[PBEsol] MnCr2O4 in Fd-3m (remark: not the ground state): net magnetization = 1.6 μB/atom; vs expt.: saturation moment per atom 0.166 μB (spinel, 0 K)
[PBEsol] Ti4CP2 in P-62m: electronic DOS in a window of about ±0.4 eV centered on the Fermi energy = 0.617 states/eV per atom